- Sc2RuAl3 [P63/mmc]: r2SCAN ρ 4.38 g cm⁻³, energy above the convex hull of competing phases -57 meV/atom, cohesive energy 4.89 eV/atom, Fermi-level density of states 0.64 per eV per atom
- Ti2C [R-3m]: r2SCAN ρ 4.52 g cm⁻³, cohesive energy 6.39 eV/atom, Fermi-level density of states 0.671 per eV per atom
- RbErHgTe3 [Cmcm]: HSE06+D3 ρ 7.14 g cm⁻³, energy above the convex hull of competing phases -4 meV/atom
- Gd2SnSe5 [Pbam]: r2SCAN ρ 7.02 g cm⁻³, energy above the convex hull of competing phases 20 meV/atom, cohesive energy 4.47 eV/atom
- K3Mg2Cl7 [I4/mmm]: r²SCAN+rVV10 ρ 2.25 g cm⁻³, energy above the convex hull of competing phases 16 meV/atom, cohesive energy 3.58 eV/atom
- BaAu2SnS4 [C2221]: r2SCAN ρ 6.19 g cm⁻³, energy above the convex hull of competing phases -26 meV/atom, cohesive energy 3.90 eV/atom [experiment: density = 6.418 g/cm³ (X-ray density)]
- TiGe2O6 [P-31m]: r2SCAN ρ 5.57 g cm⁻³, energy above the convex hull of competing phases 68 meV/atom, cohesive energy 5.53 eV/atom
- NiSi35C36 [P3m1]: r2SCAN ρ 3.28 g cm⁻³, energy above the convex hull of competing phases 64 meV/atom, cohesive energy 6.38 eV/atom, Fermi-level density of states 0.04 per eV per atom
- CaY2S4 [Pnma]: r2SCAN ρ 3.46 g cm⁻³, energy above the convex hull of competing phases -1 meV/atom, cohesive energy 5.59 eV/atom [experiment: density = 3.48 g/cm³ (Yb3S4 type, low-temperature modification, X-ray)]
- Cs2Bi2O5 [Imma]: r2SCAN ρ 7.42 g cm⁻³, energy above the convex hull of competing phases 86 meV/atom, cohesive energy 3.49 eV/atom, Fermi-level density of states 0.10 per eV per atom
- Sr2MgGe2O7 [P-421m]: r2SCAN ρ 4.27 g cm⁻³, energy above the convex hull of competing phases -10 meV/atom, cohesive energy 5.36 eV/atom
- TiNbSbO6 [P-1]: r2SCAN ρ 5.37 g cm⁻³, energy above the convex hull of competing phases 7 meV/atom, cohesive energy 6.05 eV/atom
- β-mercury(II) sulfide [F-43m]: r²SCAN+rVV10 ρ 7.54 g cm⁻³, cohesive energy 2.09 eV/atom, Fermi-level density of states 0.004 per eV per atom [experiment: density = 7.73 g/cm³ (β (black), powder), cohesive energy = 95 kcal/mol (four-coordinate structure)]
- MnPd3Cu4 [Immm]: r2SCAN ρ 9.87 g cm⁻³, energy above the convex hull of competing phases 15 meV/atom, cohesive energy 4.11 eV/atom, Fermi-level density of states 0.27 per eV per atom
- Zr5Co2 [C2/c]: revTPSS ρ 7.06 g cm⁻³, Fermi-level density of states 0.85 per eV per atom
- Rb3AuSi4 [Pmmn]: r2SCAN ρ 3.67 g cm⁻³, energy above the convex hull of competing phases -38 meV/atom, cohesive energy 3.25 eV/atom
- Sr3GaGe3 [Imm2]: r²SCAN+rVV10 ρ 4.87 g cm⁻³, energy above the convex hull of competing phases 21 meV/atom, cohesive energy 3.69 eV/atom, Fermi-level density of states 0.38 per eV per atom
- NbO [Pm-3m]: r2SCAN ρ 7.23 g cm⁻³, cohesive energy 6.85 eV/atom, Fermi-level density of states 0.346 per eV per atom [experiment: density = 7.3 g/cm³ (cubic, theoretical density), cohesive energy = 7.3 eV per atom (heat of atomization of crystalline solid)]
- O'3-sodium nickel dioxide: r²SCAN+U+rVV10 ρ 4.86 g cm⁻³, energy above the convex hull of competing phases -27 meV/atom [experiment: density = 4.72 g/cm³ (monoclinic low-temperature form)]
- V5Ge [Cmmm]: PBEsol ρ 6.95 g cm⁻³, energy above the convex hull of competing phases 60 meV/atom, Fermi-level density of states 0.85 per eV per atom
- Sr7Mg16CdP16 [Cm]: r²SCANh ρ 2.92 g cm⁻³, energy above the convex hull of competing phases 23 meV/atom
- MgMnTe2 [P-3m1]: r²SCAN+rVV10 ρ 5.49 g cm⁻³, energy above the convex hull of competing phases 43 meV/atom, cohesive energy 3.33 eV/atom
- Hf2Sb2H [P-4m2]: r2SCAN ρ 10.49 g cm⁻³, energy above the convex hull of competing phases 109 meV/atom, cohesive energy 4.53 eV/atom, Fermi-level density of states 0.25 per eV per atom
- Sc3Pt7Si4 [C2/m]: r2SCAN ρ 12.04 g cm⁻³, energy above the convex hull of competing phases 26 meV/atom, cohesive energy 6.15 eV/atom, Fermi-level density of states 0.40 per eV per atom